formula, space group, case, functional, remark, result
SnCu14Mn, P4/mmm, -, mTASK, -, density of electronic states g(E) within roughly 0.4 eV on either side of the Fermi level 0.262 states/eV per atom; degree of spin polarisation around E_F 0.34 %; max. atomic spin moment m_s 4.358 Bohr magnetons
MoV2, P63/mmc, on the lattice of Fe2Mo, LDA, "doubtful: the average over energy may be far from the value at the Fermi level itself, and can even change the other way", density of electronic states g(E) within roughly 0.4 eV on either side of the Fermi level 0.990 states/eV per atom
Ti5GeSi2, I4/mcm, -, r²SCAN, -, density of electronic states g(E) within roughly 0.4 eV on either side of the Fermi level 0.978 states/eV per atom
NiNb7, R-3m, -, HSE, -, density of electronic states g(E) within roughly 0.4 eV on either side of the Fermi level 0.736 states/eV per atom
Ti2NbNi3Cu3Al3, Imm2, at 15 GPa, optPBE-vdW, -, density of electronic states g(E) within roughly 0.4 eV on either side of the Fermi level 0.353 states/eV per atom
Pt5Al7, Amm2, on the lattice of Ag5Al7, r²SCAN, -, density of electronic states g(E) within roughly 0.4 eV on either side of the Fermi level 0.375 states/eV per atom
Sn8Au2Ni3Co, Pm, -, r2SCAN+rVV10, -, density of electronic states g(E) within roughly 0.4 eV on either side of the Fermi level 0.352 states/eV per atom
yttrium dodecaboride (YB12), Fm-3m, -, r²SCAN, -, density of electronic states g(E) within roughly 0.4 eV on either side of the Fermi level 0.073 states/eV per atom
indium monoantimonide (InSb), Cmcm, +1% biaxial strain in the (010) plane, HSE, -, density of electronic states g(E) within roughly 0.4 eV on either side of the Fermi level 0.332 states/eV per atom
Sn2Cd4S3Te3, P3m1, -, r²SCAN, -, density of electronic states g(E) within roughly 0.4 eV on either side of the Fermi level 0.155 states/eV per atom
ordered Zr0.5Ti0.5Si2, P-1, +3% shear strain between [100] and [010], MN15-L, -, density of electronic states g(E) within roughly 0.4 eV on either side of the Fermi level 0.276 states/eV per atom
NpLi3S4, Fmmm, -, r²SCAN, -, density of electronic states g(E) within roughly 0.4 eV on either side of the Fermi level 0.310 states/eV per atom; degree of spin polarisation around E_F 99.71 %; max. atomic spin moment m_s 2.560 Bohr magnetons
Sn4Si7C, Pm, +1% biaxial strain in the (010) plane, r²SCAN, -, density of electronic states g(E) within roughly 0.4 eV on either side of the Fermi level 0.122 states/eV per atom; E(ε) − E(0) 2.074 meV atom⁻¹; average of the two in-plane principal stresses (tension taken as positive) 1.575 GPa
Zr2V2Se7Te, Pm, on the lattice of Hf2Zr2Se7Te, vdW-DF2, -, density of electronic states g(E) within roughly 0.4 eV on either side of the Fermi level 0.613 states/eV per atom; degree of spin polarisation around E_F 72.47 %; max. atomic spin moment m_s 1.343 Bohr magnetons
Ga3Ni12Ir, P4/mmm, -, r²SCAN, -, density of electronic states g(E) within roughly 0.4 eV on either side of the Fermi level 0.806 states/eV per atom; degree of spin polarisation around E_F -38.43 %; max. atomic spin moment m_s 0.767 Bohr magnetons
FeCo10Ni, Pmm2, at 20 GPa, OFR2, -, density of electronic states g(E) within roughly 0.4 eV on either side of the Fermi level 0.916 states/eV per atom; degree of spin polarisation around E_F -42.87 %; max. atomic spin moment m_s 2.365 Bohr magnetons
Bi2MnPb3O9, P-3m1, -, HSE, -, density of electronic states g(E) within roughly 0.4 eV on either side of the Fermi level 0.071 states/eV per atom; degree of spin polarisation around E_F 10.10 %; max. atomic spin moment m_s 3.089 Bohr magnetons
Ga3Hf2Si, Fddd, -, LDA, -, density of electronic states g(E) within roughly 0.4 eV on either side of the Fermi level 0.688 states/eV per atom
HfSc5N5, C2/m, -, r2SCAN+SOC, -, density of electronic states g(E) within roughly 0.4 eV on either side of the Fermi level 0.279 states/eV per atom
Al4Pt2V, R-3m, -, HSE, not the ground state, density of electronic states g(E) within roughly 0.4 eV on either side of the Fermi level 0.303 states/eV per atom; max. atomic spin moment m_s 2.498 Bohr magnetons
TaVTi2Se8, P-1, on the lattice of TaVSn2Se8, rVV10, -, density of electronic states g(E) within roughly 0.4 eV on either side of the Fermi level 0.630 states/eV per atom; degree of spin polarisation around E_F 50.17 %; max. atomic spin moment m_s 1.796 Bohr magnetons
Al9NiRu2Ta4, P4mm, "-4.5% biaxial strain in the (001) plane, other dimensions held", r2SCAN+SOC, -, density of electronic states g(E) within roughly 0.4 eV on either side of the Fermi level 0.574 states/eV per atom; E(ε) − E(0) 79.74 meV atom⁻¹; average of the two in-plane principal stresses (tension taken as positive) -21.07 GPa
CuCo5Ge3, P63/mcm, -, r2SCAN-L, -, density of electronic states g(E) within roughly 0.4 eV on either side of the Fermi level 0.717 states/eV per atom; degree of spin polarisation around E_F -18.34 %; max. atomic spin moment m_s 1.052 Bohr magnetons
Ni2Co2Ir, P4/n, -, LDA, -, density of electronic states g(E) within roughly 0.4 eV on either side of the Fermi level 1.605 states/eV per atom; degree of spin polarisation around E_F -12.28 %; max. atomic spin moment m_s 1.392 Bohr magnetons